Task: estimate the r2SCAN meta-GGA result for substitutional Be on the Rh site at the (111) intrinsic stacking fault in Rh in Fm-3m, cubic (remark: this method missed its lab check).
Answer: Δγ per 1% of sites (dilute random solution estimate) -13.0 mJ/m²

Q: What does r2SCAN meta-GGA give for aluminum on a ruthenium site at a coherent twin boundary (CTB) on (111) in Ru in Fm-3m, cubic (remark: this method missed its lab check; the reference site may not be converged)?
A: The Δγ per 1% of sites (dilute random solution estimate) is 4.7 mJ/m².

Q: What does r2SCAN meta-GGA give for Li on Pt's site at the coherent twin boundary on (111) in Pt in Fm-3m (remark: this method missed its lab check)?
A: The Δγ per 1% of sites (dilute random solution estimate) is -2.4 mJ/m².

Task: estimate the r2SCAN meta-GGA result for Au on Ir's site at the intrinsic stacking fault on (111) in Ir in Fm-3m (remark: this method missed its lab check).
Answer: Δγ per 1% of sites (dilute random solution estimate) -6.5 mJ/m²

Q: What does r2SCAN (VASP) give for substitutional Pd on the Al site at the (111) intrinsic stacking fault in Al in Fm-3m, cubic (remark: this method missed its lab check)?
A: The Δγ per 1% of sites (dilute random solution estimate) is 4.6 mJ/m².

Q: What does r2SCAN meta-GGA give for Zn on Cu's site at the coherent twin boundary on (111) in Cu in Fm-3m (remark: this method missed its lab check)?
A: The Δγ per 1% of sites (dilute random solution estimate) is -1.1 mJ/m².

Task: estimate the r2SCAN (VASP) result for As on Au's site at the coherent twin boundary on (111) in Au in Fm-3m (remark: this method missed its lab check).
Answer: Δγ per 1% of sites (dilute random solution estimate) -1.6 mJ/m²